* AgInCl4 in C2/m, No. 12: LDA (remark: doubtful) directionally averaged hole effective mass (harmonic mean) 2.308 m0
* GeSb2S2Te2 in R3m, No. 160: rVV10 directionally averaged hole effective mass (harmonic mean) 0.390 m0
* ordered In0.5Al1.5O3 in R3, No. 146: PBE directionally averaged hole effective mass (harmonic mean) 2.250 m0
* ordered Sn0.1Ge0.1Si0.8 in P1, No. 1: AM05 directionally averaged hole effective mass (harmonic mean) 0.196 m0
* Na2BiNbO6 in Fm-3m, No. 225: PW91 (remark: doubtful) directionally averaged hole effective mass (harmonic mean) 1.559 m0
* ordered Cs0.25Rb0.75H in Pm-3m, No. 221: PBEsol directionally averaged hole effective mass (harmonic mean) 0.722 m0, Voigt–Reuss–Hill shear modulus 8.50 GPa, VRH-averaged elastic modulus E 20.56 GPa, highest Γ-point phonon frequency of the simulation cell 594.8 cm^-1, ΔE_mix vs. Fm-3m RbH and Fm-3m CsH 9.252 meV per atom
* ordered WS0.5Se1.5 in Pmc21, No. 26: PBE+D3(BJ) directionally averaged hole effective mass (harmonic mean) 0.790 m0
* ordered Na0.5Li0.5Ta0.5Nb0.5O3 in R3, No. 146: PBEsol directionally averaged hole effective mass (harmonic mean) 2.608 m0, Voigt–Reuss–Hill shear modulus 70.27 GPa, VRH-averaged elastic modulus E 175.7 GPa, second-order elastic constant C11 212.3 GPa, second-order elastic constant C12 54.94 GPa, second-order elastic constant C13 73.35 GPa
* 4H-SnS2 in P63mc, sheet, 1 layer: PBEsol+D3 directionally averaged hole effective mass (harmonic mean) 0.414 m0
* ordered W0.5Mo0.5STe in Cm, No. 8, freestanding sheet, 2 monolayers: rev-vdW-DF2 directionally averaged hole effective mass (harmonic mean) 1.815 m0
* Sn2Ge6TeSSe6 in Cm: rVV10 directionally averaged hole effective mass (harmonic mean) 0.438 m0, ΔE_mix vs. Pm SnGe3SSe3 and Pm SnGe3TeSe3 2.161 meV per atom
* Mo3SSe3Te2 in Cm, No. 8: PBE+D3(BJ) directionally averaged hole effective mass (harmonic mean) 1.156 m0
* ordered Sn0.5Ge0.5S0.5Se0.5 in Pmc21, No. 26, freestanding sheet, 2 monolayers: rev-vdW-DF2 directionally averaged hole effective mass (harmonic mean) 0.482 m0
* NaLaHf2O6 in Imm2: mBJ (remark: doubtful) directionally averaged hole effective mass (harmonic mean) 2.268 m0
* Li4B2O5 in C2/c, No. 15: PBE (remark: doubtful) directionally averaged hole effective mass (harmonic mean) 3.305 m0
* HfNI in R-3m, sheet, 1 layer: LDA directionally averaged hole effective mass (harmonic mean) 0.420 m0
* β-H2CdO2, freestanding sheet, 4 monolayers: r2SCAN+D3(BJ) (remark: doubtful) directionally averaged hole effective mass (harmonic mean) 1.063 m0
* ZrGeSi4N8 in F-43m, No. 216: PBEsol directionally averaged hole effective mass (harmonic mean) 1.578 m0, Voigt–Reuss–Hill shear modulus 135.5 GPa, VRH-averaged elastic modulus E 346.1 GPa, highest Γ-point phonon frequency of the simulation cell 1020 cm^-1, ΔE_mix vs. Fd-3m GeSi2N4 and Fd-3m ZrSi2N4 25.50 meV per atom, Poisson's ratio (Hill) 0.277
* SnPtS4 in C2/m, No. 12: r²SCAN (remark: doubtful) directionally averaged hole effective mass (harmonic mean) 0.530 m0
* ordered In0.5Ga0.5PN2O in P1, No. 1: PBEsol directionally averaged hole effective mass (harmonic mean) 1.789 m0, ΔE_mix vs. Cm GaPN2O and Cm InPN2O -0.808 meV per atom
* KTlTiF6 in P3m1, No. 156: r²SCAN (remark: doubtful) directionally averaged hole effective mass (harmonic mean) 2.117 m0
* β-tin nitride: PBE (remark: doubtful: the gap is so narrow that the bands may be inverted) directionally averaged hole effective mass (harmonic mean) 3.179 m0
* In2Al3P2As3 in R3m: PBE+D3(BJ) directionally averaged hole effective mass (harmonic mean) 0.203 m0
* Bi2SSeTe, freestanding sheet: LDA (remark: doubtful) directionally averaged hole effective mass (harmonic mean) 0.430 m0
* In2GaAl3Sb6 in C2, No. 5: PBE directionally averaged hole effective mass (harmonic mean) 0.059 m0, ΔE_mix vs. P-4m2 GaAlSb2 and P-4m2 InAlSb2 1.318 meV per atom
* Zr2AsP3S12 in Pm, No. 6: PBEsol (remark: doubtful) directionally averaged hole effective mass (harmonic mean) 0.844 m0
* M'-LuTaO4 in P2/c: PBEsol directionally averaged hole effective mass (harmonic mean) 1.902 m0
* 4H-lead iodide, freestanding sheet, 2 monolayers: GLLB-SC directionally averaged hole effective mass (harmonic mean) 2.342 m0
* ordered LiZnAs0.5P0.5 in P-4m2, No. 115: RPBE directionally averaged hole effective mass (harmonic mean) 0.164 m0, ΔE_mix vs. F-43m LiZnP and F-43m LiZnAs 5.168 meV per atom
* BN in P-6m2, sheet, 1 layer: LDA directionally averaged hole effective mass (harmonic mean) 0.626 m0
* WSSe in Cm, No. 8, freestanding sheet, number of layers: 1: r2SCAN+D3(BJ) directionally averaged hole effective mass (harmonic mean) 0.409 m0
* Al4AsP2Sb in Cm: PBE (remark: doubtful) directionally averaged hole effective mass (harmonic mean) 0.270 m0